Task: estimate the GGA-PBEsol result for H diffusion along the Ir Σ5(001) twist GB (fcc) (remark: the same calculation in r2SCAN missed its lab check).
Answer: solute segregation energy from the preferred site in bulk iridium (negative for binding) -0.63 eV